Computed values

Task: estimate the HISS result for F-decorated O vacancy near the interface of amorphous HfO2 on amorphous In3GaZn2O8 (2.9 angstroms inside the In3GaZn2O8 (amorphous) from interface 1) (remark: one site in one model; shallow levels aren't counted).
Answer: charge state stable throughout the band gap of amorphous In3GaZn2O8 1 e

Task: estimate the HSE06 ΔSCF on r2SCAN geometries result for a complex of zirconium on the silicon site and a missing oxygen atom in alpha-quartz SiO2 (P3221) (charge 0, atom: Zr with 3 O at 1.92 to 1.94 Å, part of the defect) (remark: such values missed their lab check, which had only other elements).
Answer: Zr 3d core-level binding energy shift relative to substitutional Zr on the Si site in charge state 0 -0.24 eV

Task: estimate the ωB97X-D3(BJ) result for gaseous AlMe2(NH3)⁻ (singlet, anion of: amminedimethylaluminium).
Answer: zero point energy (ZPE) 2.901 eV

Q: What does PBE0-D3(BJ)//ωB97X-D3(BJ) give for the gas-phase ion-pair formation e⁻ + P(iPr)Cl2 → PCl2⁻ + iPr⁺ + e⁻ (remark: not checked against measurements)?
A: The thermodynamic energy threshold E_thr at 0 K is 8.56 eV.